Computed values

r²SCAN+rVV10 run on bare tungsten(110), reaction [C4H9S]* + Mo(NtBu)2(NMe2)2 → NMe2* + [C4H9S]Mo(NtBu)2(NMe2) (Mo(NtBu)2(NMe2)2 = bis(tert-butylimido)bis(dimethylamido)molybdenum) at a full inhibitor layer of butanethiol (bound by BuSH → C4H9S* + ½ H2; 6.1 per nm²), less one molecule per cell,, A = 1.48 nm² per cell (remark: not checked against measurements; from a constrained structure, not a true saddle; the reference layer relaxed to a lower form) finished: transition-state energy (relative to the separated reactants) = 6.95 eV, activation barrier (from the adsorbed state) = 7.71 eV
rev-vdW-DF2//r²SCAN+rVV10 run on amorphous SiO2 with 4.1 OH per nm², reaction O-[C10H23Si]* + MoCl5 → O-MoCl4* + [C10H23Si]Cl at a full inhibitor layer of (dimethylamino)dimethyl(octyl)silane (bound by SiMe2(nOct)(NMe2) + H* → SiC10H23* + C2H7N; 2.8 per nm²), 1.45 nm² cell (remark: not checked against measurements; one patch of a glass that a learned potential made; the slab has a lower form) finished: transition-state energy (relative to the separated reactants) = 1.76 eV, activation barrier (from the adsorbed state) = 2.56 eV, reaction energy (from the separated reactants to the adsorbed products) = 0.80 eV, reaction energy (from the separated reactants to the separated products) = 0.61 eV
optB88-vdW//r²SCAN+rVV10 run on TiN(100) (clean surface), reaction ZrCp(NMe2)3 → Zr(C5H5)(NMe2)2* + NMe2* (ZrCp(NMe2)3 = (cyclopentadienyl)tris(dimethylamido)zirconium) at a full inhibitor layer of butanethiol (bound by BuSH → C4H9S* + ½ H2; 5.6 per nm²), less one molecule per cell,, A = 1.78 nm² per cell (remark: not checked against measurements; from a constrained structure, not a true saddle; the inhibitors move aside, over an unknown barrier; the reference layer relaxed to a lower form) finished: transition-state energy (relative to the separated reactants) = 4.75 eV, shift of the transition-state energy by the inhibitor (inhibited less uninhibited surface, each at its best site) = 6.18 eV
r²SCAN+rVV10 run on bare copper(111), reaction Ru(EtCp)(dmpd) → Ru(dmpd)* + EtCp* (Ru(EtCp)(dmpd) = (2,4-dimethylpentadienyl)(ethylcyclopentadienyl)ruthenium) at a full inhibitor layer of butanethiol (bound by BuSH → C4H9S* + ½ H2; 6.1 per nm²), A = 1.48 nm² per cell (remark: not checked against measurements; a surface atom is drawn up, over an unknown barrier; from a constrained structure, not a true saddle; its electronic state is in doubt) finished: transition-state energy (relative to the separated reactants) = 4.11 eV, activation barrier (from the adsorbed state) = 4.54 eV, shift of the transition-state energy by the inhibitor (inhibited less uninhibited surface, each at its best site) = 4.09 eV
r²SCAN+rVV10 run on ZnO(0001) (wurtzite, hydroxylated, bridging OH 5.6/nm²), reaction O-H* + Ru(EtCp)2 → O-Ru(EtCp)* + EtCpH (Ru(EtCp)2 = bis(ethylcyclopentadienyl)ruthenium) at a full inhibitor layer of aniline (bound by aniline + OH* → C6H6N* + H2O; 4.9 per nm²), less one molecule per cell,, A = 1.44 nm² per cell (remark: not checked against measurements; from a constrained structure, not a true saddle; the polar slab has an unscreened field) finished: transition-state energy (relative to the separated reactants) = 5.11 eV, activation barrier (from the adsorbed state) = 5.84 eV, shift of the transition-state energy by the inhibitor (inhibited less uninhibited surface, each at its best site) = 4.36 eV
HSE06-D3(BJ)//r²SCAN+rVV10 run on hydroxylated (1̄11) surface of monoclinic HfO₂ with terminal and bridging OH coverages of 2.3 and 2.3 nm⁻², respectively, reaction MoF6 → MoF5* + F*, A = 1.31 nm² per cell (remark: r2SCAN+rVV10 missed its lab check on barriers; a higher saddle may lie on the way; an unconfirmed saddle; other bonds change too) finished: transition-state energy (relative to the separated reactants) = -1.55 eV
r²SCAN+rVV10 run on bare ruthenium(0001), reaction [C4H9S]* + Si(OH)(OtBu)3 → OH* + [C4H9S]Si(OtBu)3 (Si(OH)(OtBu)3 = tris(tert-butoxy)(hydroxy)silane) at a full inhibitor layer of butanethiol (bound by BuSH → C4H9S* + ½ H2; 5.7 per nm²), less one molecule per cell,, A = 1.57 nm² per cell (remark: not checked against measurements; a surface atom is drawn up, over an unknown barrier; an inhibitor lifts off the surface, over an unknown barrier; from a constrained structure, not a true saddle) finished: transition-state energy (relative to the separated reactants) = 6.75 eV, activation barrier (from the adsorbed state) = 7.48 eV
optB88-vdW//r²SCAN+rVV10 run on disordered RuO2 layer on Ru(0001), with 3.8 OH per nm² (a model of ruthenium's native oxide), reaction O-H* + Ru(chd)(CO)3 → O-Ru(CO)3(chd·H)* (Ru(chd)(CO)3 = tricarbonyl(1,3-cyclohexadiene)ruthenium), 1.57 nm² cell (remark: r2SCAN+rVV10 missed its lab check on barriers; its electronic state is in doubt; one patch of a glass that a learned potential made; other bonds change too) finished: transition-state energy (relative to the separated reactants) = 0.20 eV, largest barrier from a minimum on the path itself = 1.54 eV
r²SCAN+rVV10 run on wurtzite CoO(0001) with 5.7 bridging OH per nm² (a model of cobalt's native oxide), reaction [C4H9O3P]* + MoCl5 → Cl* + [C4H9O3P]MoCl4* at a full inhibitor layer of butylphosphonic acid (bound by BuPO3H2 → PC4H10O3* + H*; 2.8 per nm²), less one molecule per cell,, 1.40 nm² cell (remark: not checked against measurements; a lower path may exist; from a constrained structure, not a true saddle; its electronic state is in doubt; the reference layer relaxed to a lower form; the top may be a constrained point on the way into the layer) finished: transition-state energy (relative to the separated reactants) = -1.01 eV
rev-vdW-DF2//r²SCAN+rVV10 run on bare molybdenum(110), reaction AlCl3 → AlCl2* + Cl* at a full inhibitor layer of butanethiol (bound by BuSH → C4H9S* + ½ H2; 5.9 per nm²), A = 1.54 nm² per cell (remark: not checked against measurements; from a constrained structure, not a true saddle; the inhibitors move aside, over an unknown barrier; the top may be a constrained point on the way into the layer) finished: transition-state energy (relative to the separated reactants) = 2.29 eV, shift of the transition-state energy by the inhibitor (inhibited less uninhibited surface, each at its best site) = 4.72 eV
rev-vdW-DF2//r²SCAN+rVV10 run on amorphous Al2O3 with 7.2 OH per nm², reaction O-[C3H9Si]* + InMe3 → O-InMe2* + [C3H9Si]Me (InMe3 = trimethylindium) at a full inhibitor layer of (dimethylamino)trimethylsilane (bound by SiMe3(NMe2) + H* → SiC3H9* + C2H7N; 2.7 per nm²), less one molecule per cell,, 1.11 nm² cell (remark: not checked against measurements; one patch of a glass that a learned potential made; the slab has a lower form) finished: transition-state energy (relative to the separated reactants) = 2.06 eV, activation barrier (from the adsorbed state) = 3.14 eV, reaction energy (from the separated reactants to the adsorbed products) = -0.32 eV, reaction energy (from the separated reactants to the separated products) = 0.18 eV